Computed values

strained cells' stresses (r²SCAN) gives orthorhombic In$_2$MgO$_4$ in Imma a longitudinal elastic constant supplied to AMSET of 236 GPa.
G0W0@r²SCAN gives orthorhombic ordered Sc$_{0.5}$In$_{0.5}$N in Pmc2$_1$ a calculated minimum direct gap minus fundamental gap from G0W0, excluding exciton binding of 0.40 eV.
r²SCAN+rVV10 gives hexagonal BrCdHO (10$\bar{1}$0) in P6$_3$mc a specific surface energy of 0.4 J m⁻².
r2SCAN predicts that monoclinic CoLaN$_3$ in P2$_1$/c has a formation enthalpy of -0.5 eV/atom.